Simulation summary

| crystal | space group | case | functional | remark | result |
|---|---|---|---|---|---|
| ZnIn3AsSe4 | No. 1 | - | SCAN+rVV10 | - | calculated band-gap energy 1.2 eV |
| MgRuPdIn | No. 216 | biaxially strained by -2.4% in the (111) plane, cell otherwise fixed | r2SCAN meta-GGA | - | D(E) averaged from about 0.2 eV below to about 0.2 eV above EF 0.370 states/eV per atom; mean magnitude of the group velocity on the Fermi surface 6.267 10⁵ m/s; strain energy 21.42 meV atom⁻¹; mean in-plane normal stress in the tension-positive convention -9.556 GPa |
| ordered AlP0.5Sb0.5 | No. 26 | at 4 gigapascals | DFT (PBEsol) | - | cell volume per atom 23 Å3/atom |
| Na2ZrF6 | No. 162 | - | DFT (PBEsol) | - | Voigt–Reuss–Hill shear modulus 22.65 GPa; VRH-averaged elastic modulus E 57.72 GPa; elastic constant C11 64.31 GPa; elastic constant C12 25.02 GPa; elastic constant C13 34.71 GPa; elastic constant C33 67.68 GPa |
| FeAsO4 | No. 109 | - | PBEsol+SOC | - | net magnetic moment μ 0.2 Bohr magnetons per atom |
| SiGe4C | No. 156 | - | DFT (PBEsol) | - | calculated band-gap energy 0.0 eV |
| ScNiGa5 | P4/mmm | - | HSE06 hybrid DFT | - | E_form -0.5 eV/atom |
| CaSe3 | No. 7 | - | PET-OMAD-S (machine-learned potential) | - | cell volume per atom 25 Å3/atom |
| NaRbBi2Se4 | No. 5 | - | r2SCAN meta-GGA | - | mass density 5.308 g/cc; mean nearest-neighbour (NN) spacing 2.833 Å; a-axis length 8.976 Å; b-axis length 9.336 Å; c-axis length 7.457 Å; cell angle beta (conventional cell) 122.5 degrees |
| Cu2ZnGeS2Se2 | No. 42 | - | DFT-LDA | - | cell volume per atom 19 Å3/atom |
| Cs2SrF4 | No. 139 | - | DFT (PBEsol) | - | conduction-band effective mass 0.46 mₑ |
| NaAgYInI6 | No. 146 | - | PET-OMat-S (machine-learned potential) | - | cell volume per atom 41 Å3/atom |
| CuInSnTe3Se | No. 1 | - | WC | - | calculated band-gap energy 0.2 eV |
| Nb3Mo5 | No. 5 | - | DFT (PBEsol) | - | Debye characteristic temperature from elastic data 420.0 K |
| MgAuIn | No. 216 | - | DFT-LDA | without LO-TO splitting | ω_max(Γ) 214 cm⁻¹ |
| Hf2TaSe4Te2 | No. 12 | - | HSE06+D3(BJ) | - | calculated band-gap energy 0.0 eV |